{"compound": "WC-type TaAs", "method": "LDA", "volume per atom [Å3/atom]": 17}